DFT results

DFT (r2SCAN) gives Nb4SnC2 [Cmcm] a net magnetic moment μ of 0.00 μ_B/atom.

hybrid DFT (HSE06) predicts that NaSb (sodium antimonide) [P2$_1$/c] has a net magnetic moment μ of 0.00 μ_B/atom.

DFT (r2SCAN) gives intermetallic Y$_3$Pd$_4$ [R$\bar{3}$] a net magnetic moment μ of 0.00 μ_B/atom.

DFT (r2SCAN) predicts that intermetallic SrCaPt [P2$_1$/c] has a net magnetic moment μ of 0.00 μ_B/atom.

DFT (r2SCAN) predicts that Zr$_5$N$_2$ (zirconium nitride) [C2/m] has a net magnetic moment μ of 0.00 μ_B/atom.

hybrid DFT (HSE06) gives intermetallic CaMg$_2$Bi$_2$ [P$\bar{3}$m1] a net magnetic moment μ of 0.00 μ_B/atom.

r²SCAN+rVV10 gives Pd$_2$GaTe (palladium gallium telluride) [Pmmn] a net magnetic moment μ of 0.00 μ_B/atom.

r²SCAN+rVV10 gives Ag$_2$Ga$_2$STe$_3$ [C2] a net magnetic moment μ of 0.00 μ_B/atom.

DFT (r2SCAN) gives O$_6$Pb$_2$SbSc [C2/c] a net magnetic moment μ of 0.00 μ_B/atom.

DFT (r2SCAN) gives CaTa$_2$N$_4$ (calcium tantalum nitride) [Ama2] a net magnetic moment μ of 0.00 μ_B/atom.

DFT (r2SCAN) predicts that high-temperature cubic ClO$_4$Rb has a net magnetic moment μ of 0.00 μ_B/atom.

r²SCAN+rVV10 gives La$_{10}$Sn$_4$O$_3$ (lanthanum tin oxide) [I4/mmm] a net magnetic moment μ of 0.00 μ_B/atom.

DFT (LDA) gives intermetallic Mo$_5$Cr$_{11}$ [Pm] a net magnetic moment μ of 0.00 μ_B/atom.

HSE06+D3 predicts that Al$_2$BiAs (aluminum bismuth arsenide) [I$\bar{4}$2d] has a net magnetic moment μ of 0.00 μ_B/atom.

DFT (r2SCAN) gives rock-salt NPa a net magnetic moment μ of 0.00 μ_B/atom.

hybrid DFT (HSE06) predicts that Na$_2$Zn$_{11}$Mo$_{12}$O$_{48}$ (sodium zinc molybdenum oxide) [P1] has a net magnetic moment μ of 0.00 μ_B/atom.